DFT results

GGA-PBEsol predicts that SrPbHfTiO6 in Pmmm (+3% biaxial strain in the (001) plane, other dimensions held) has a m_e* of 0.75 mₑ. vdW-DF2 predicts that CdHgBe₃Se₅ in Imm2 (-1.2% [100] uniaxial strain) has a m_e* of 0.15 mₑ.